Calculated properties

Formula & Case & Functional & Remark & Result \\
\hline
SiHCl2_ad → SiCl2_ad + H_ad on IrSi (011) (Si-terminated, axes b < a < c) & - & harmonic transition-state theory on rev-vdW-DF2 & this method missed its lab check on barriers; a lower path, on which other bonds change too, may exist & log10 k_fwd (s⁻¹) at 200 °C 8.6; log10 k_fwd (s⁻¹) at 300 °C 9.4; log10 k_fwd (s⁻¹) at 400 °C 10.0; common logarithm of the rate constant of the back reaction in s⁻¹ per site, at 300 °C and unit coverages 6.7 \\
amorphous InZnO_x (In/Zn = 1/1) & O atom (of a hydroxyl; neighbours Zn at 2.02 Å (which has 4 O), In at 2.19 Å (6 O); H at 0.993 Å; 0.99 Å from the defect) at interstitial H (charge -1; as a hydroxyl; nearest metals Zn at 2.5 Å, Zn at 2.5 Å, Zn at 2.6 Å, In at 2.6 Å and In at 2.6 Å) & HSE06 ΔSCF on r²SCAN geometries & a learned potential made the glass; metals trap two of the electrons, and in HSE06 such forms are almost never as stable as charge +1; without the cell's charged background, about 0.2 eV higher per unit of positive charge & O 1s core-level binding energy shift relative to the O average in the defect-free film 0.43 eV \\